DFT results

| crystal | symmetry | system | functional | remark | result |
|---|---|---|---|---|---|
| adsorbed NH₃ on Si-terminated Mo₅Si₃(110) | - | - | optB88-vdW//rev-vdW-DF2 | the same calculation in rev-vdW-DF2 missed its lab check on binding energies | harmonic Gibbs free energy of adsorption at 10 Pa and 200 °C 0.23 eV; harmonic Gibbs free energy of adsorption at 10 Pa and 300 °C 0.45 eV; harmonic Gibbs free energy of adsorption at 10 Pa and 400 °C 0.67 eV |
| amorphous InGaZnO4 | - | O atom (of a hydroxyl; neighbours Zn at 1.94 Å (which has 4 O), Ga at 1.94 Å (5 O); H at 0.994 Å; 0.99 Å from the defect) at interstitial H (charge -1; as a hydroxyl; nearest metals Zn at 2.4 Å, Ga at 2.5 Å, Ga at 2.7 Å, Zn at 2.9 Å and Zn at 2.9 Å) | HSE06 on r2SCAN geometries | such values missed their lab check; a learned potential made the glass; it may ionize in a larger cell; metals trap two of the electrons, and in HSE06 such forms are almost never as stable as charge +1 | ¹⁷O QCC (C_Q) 5.72 MHz; EFG tensor asymmetry 0.72 |
| Ag adatom on freestanding pristine h-BN monolayer, biaxially stretched by 6% | - | - | rev-vdW-DF2 on r2SCAN+rVV10 geometries | not checked against measurements | penetration barrier through the sheet from the landing site 6.32 eV |
| fourth intermediate in the aqueous cleavage of the Si-N bond of Si(NH2)3-N(SiH3)2 (a cluster model of silicon nitride) by H3PO4 with H3O⁺ | - | 3 further explicit waters, etchant at 1 mol/L, its parts already together, associative path; at this point: adduct | B3LYP-D4/C-PCM | - | Si–N distance to the leaving group 1.802 Å |
| interstitial O atom in a TiN(001)/amorphous Al₂O₃/TiN(001) structure with 5.2 O/nm² added | - | interface 1, 3.2 Å on the electrode side, density per area 8.6×10¹³ cm⁻² | LAK | one site in one model | Bader charge of the O atom -1.17 e |
| β-Si3N4(0001) with 6.0 OH and 6.0 NH per nm², carrying the product of Mo(CO)6 → Mo(CO)5* + CO | - | reaction Mo(CO)5* + H2 → Mo(CO)4(H2)* + CO, simulation cell cross-section 1.50 nm² | rev-vdW-DF2//r2SCAN+rVV10 | not checked against measurements; the ligand could probably leave far faster unaided; the slab has a lower form | activation barrier relative to the adsorbed state 1.27 eV; ΔETS (vs. separated reactants) 1.19 eV |
| bulk ZrF4 | C2/c | etch reaction ZrF4(s) + 2 CH4(g) → ZrF2(CH3)2(g) + 2 HF(g) | RPBE//r2SCAN+rVV10 | only r2SCAN+rVV10 has a lab check's verdict | ΔE_rxn per atom removed (overall reaction) 5.12 eV |
| SiH₂Cl₂ adsorbate on a clean TiO₂(101) substrate (anatase phase) | - | associative (non-dissociative) adsorption at 0.86 nm⁻² | RPA@PBEsol//r2SCAN+rVV10 | not checked against measurements; at best metastable, as a reacted form is lower in r2SCAN+rVV10 | adsorption energy (negative if bound) -0.59 eV |